| Compound | Space group | Case | Method | Remark | Result |
|---|---|---|---|---|---|
| CoRu₅W₂ | Amm2 | neutral cobalt vacancy, 32 atoms per supercell | HSEsol | - | density of electronic states g(E) within roughly 0.4 eV on either side of the Fermi level 0.594 states/eV per atom |
| CoTa₄Si | I422 | neutral tantalum vacancy, 24 atoms per supercell | hybrid DFT (HSE06) | - | density of electronic states g(E) within roughly 0.4 eV on either side of the Fermi level 0.590 states/eV per atom |
| In₂Sc₆N | Fm3̄m | - | DFT (PBEsol) | - | density of electronic states g(E) within roughly 0.4 eV on either side of the Fermi level 0.874 states/eV per atom |
| AlZn₃Pt₄Sr₂ | P4̄m2 | - | PBEsol+SOC | - | density of electronic states g(E) within roughly 0.4 eV on either side of the Fermi level 0.344 states/eV per atom |
| CSiGe₂ | Pmn2₁ | - | GFN1-xTB (tight binding) | - | density of electronic states g(E) within roughly 0.4 eV on either side of the Fermi level 0.076 states/eV per atom; energy of mixing ΔE_mix (reference states: CSi₃ and CGe₃, both in space group Pmmn) -14.60 meV atom⁻¹ |
| Ga₅InSrBa₄ | P6̄m2 | - | SG4 | - | density of electronic states g(E) within roughly 0.4 eV on either side of the Fermi level 0.591 states/eV per atom |
| MoSi2-type PdTi₂ | - | vanadium substitutional on titanium, 1-in-18 replacement | OFR2 | - | density of electronic states g(E) within roughly 0.4 eV on either side of the Fermi level 0.793 states/eV per atom |
| Sn₂Ru | I4/mcm | gold substitutional on tin, 1-in-16 replacement | r2SCAN+SOC | - | density of electronic states g(E) within roughly 0.4 eV on either side of the Fermi level 0.615 states/eV per atom |
| GaZnHf₄ | P4/mcc | thallium substitutional on gallium, 1-in-4 replacement | hybrid DFT (HSE06) | - | density of electronic states g(E) within roughly 0.4 eV on either side of the Fermi level 0.734 states/eV per atom |
| Pt₃VLa₂Si₄ | P4̄m2 | neutral silicon antisite on the platinum site (5-fold site), 30 atoms per supercell | r2SCAN+rVV10 | - | density of electronic states g(E) within roughly 0.4 eV on either side of the Fermi level 0.409 states/eV per atom; spin polarization around the Fermi energy 17.53 %; net spin magnetisation per cell 6.291 Bohr magnetons; largest local magnetic moment (spin contribution) 2.015 Bohr magnetons |
| L10 PtNi | - | silver substitutional on nickel, 1-in-16 replacement | r2SCAN+rVV10 | - | density of electronic states g(E) within roughly 0.4 eV on either side of the Fermi level 1.002 states/eV per atom; spin polarization around the Fermi energy -59.31 %; net spin magnetisation per cell 19.94 Bohr magnetons; largest local magnetic moment (spin contribution) 1.030 Bohr magnetons |
| Sc₃SiC | Pm3̄m | aluminum substitutional on silicon, 1-in-7 replacement | r2SCAN+SOC | - | density of electronic states g(E) within roughly 0.4 eV on either side of the Fermi level 0.402 states/eV per atom |
| V4InAlC2 | P-6m2 | neutral Al-on-V antisite (site 2 of 2), 32-atom cell | DFT (r2SCAN) | - | density of electronic states g(E) within roughly 0.4 eV on either side of the Fermi level 0.559 states/eV per atom |
| MnIrPtGa | I-4m2 | - | N12 | - | density of electronic states g(E) within roughly 0.4 eV on either side of the Fermi level 0.370 states/eV per atom; largest local magnetic moment (spin contribution) 3.400 Bohr magnetons |
| CuNi₂Ti | Pmmn | zirconium substitutional on titanium, 1-in-8 replacement | HISS | - | density of electronic states g(E) within roughly 0.4 eV on either side of the Fermi level 0.346 states/eV per atom |
| Pt2Sn3 | P63/mmc | Sc substituting for Sn (10-fold site), 16.7% Sc | DFT (LDA) | - | density of electronic states g(E) within roughly 0.4 eV on either side of the Fermi level 0.316 states/eV per atom |
| Rh₂TaMg | P4/mmm | tungsten substitutional on tantalum, 1-in-8 replacement | DFT (PBEsol) | - | density of electronic states g(E) within roughly 0.4 eV on either side of the Fermi level 0.560 states/eV per atom |
| V₅B₂P | I4/mcm | neutral vanadium vacancy (14-fold site), 32 atoms per supercell | hybrid DFT (HSE06) | - | density of electronic states g(E) within roughly 0.4 eV on either side of the Fermi level 0.341 states/eV per atom |
| Pt5Pd2Zn | C2/m | - | DFT (r2SCAN) | - | density of electronic states g(E) within roughly 0.4 eV on either side of the Fermi level 0.943 states/eV per atom |
| CdCaGe | P4/nmm | - | SG4 | - | density of electronic states g(E) within roughly 0.4 eV on either side of the Fermi level 0.278 states/eV per atom |
| W2Rh9Zn | P4/mmm | Li substituting for Zn, 1 in 4 | DFT (r2SCAN) | - | density of electronic states g(E) within roughly 0.4 eV on either side of the Fermi level 0.720 states/eV per atom |
| Al₃Ru₂ | I4/mmm | silicon substitutional on ruthenium, 1-in-10 replacement | DFT (PBEsol) | - | density of electronic states g(E) within roughly 0.4 eV on either side of the Fermi level 0.315 states/eV per atom |
| AlPd₂Zr₃ | P4/mmm | - | rev-vdW-DF2 | - | density of electronic states g(E) within roughly 0.4 eV on either side of the Fermi level 0.884 states/eV per atom |
| Bi₅Ca₈S | I4̄ | - | DFT (PBEsol) | - | density of electronic states g(E) within roughly 0.4 eV on either side of the Fermi level 0.413 states/eV per atom |
| LTO NiLa₂O₄ | - | europium substitutional on lanthanum, doped with 12.5% europium | hybrid DFT (HSE06) | doubtful: it relaxed to a cell whose proportions differ from the given one's by over 8% | density of electronic states g(E) within roughly 0.4 eV on either side of the Fermi level 0.050 states/eV per atom; spin polarization around the Fermi energy 100 %; net spin magnetisation per cell 14 Bohr magnetons; largest local magnetic moment (spin contribution) 5.954 Bohr magnetons |
| CoMoNb₂ | Fm3̄m | titanium substitutional on niobium, 1-in-16 replacement | DFT (r2SCAN) | - | density of electronic states g(E) within roughly 0.4 eV on either side of the Fermi level 0.631 states/eV per atom; spin polarization around the Fermi energy 31.99 %; net spin magnetisation per cell 9.053 Bohr magnetons; largest local magnetic moment (spin contribution) 1.483 Bohr magnetons |
| CuSc₂Se | P2₁/m | - | DFT (LDA) | - | density of electronic states g(E) within roughly 0.4 eV on either side of the Fermi level 0.754 states/eV per atom |
| Sn₅AgSb₄ | Fmmm | indium substitutional on tin (next to 1 Ag and 5 Sb), 1-in-15 replacement | DFT (PBEsol) | - | density of electronic states g(E) within roughly 0.4 eV on either side of the Fermi level 0.482 states/eV per atom |
| PdCr₂V | Ama2 | - | DFT (PBEsol) | doubtful | density of electronic states g(E) within roughly 0.4 eV on either side of the Fermi level 1.343 states/eV per atom; largest local magnetic moment (spin contribution) 0.464 Bohr magnetons |
| ZnPd₂Ca₂ | C2/m | - | DFT (r2SCAN) | - | density of electronic states g(E) within roughly 0.4 eV on either side of the Fermi level 0.387 states/eV per atom |
| D022 Pd₃Ta | - | silver substitutional on tantalum, 1-in-9 replacement | DFT (PBEsol) | - | density of electronic states g(E) within roughly 0.4 eV on either side of the Fermi level 0.466 states/eV per atom |
| NbScB₃ | Cmcm | neutral niobium vacancy, 50 atoms per supercell | DFT (PBEsol) | - | density of electronic states g(E) within roughly 0.4 eV on either side of the Fermi level 0.313 states/eV per atom |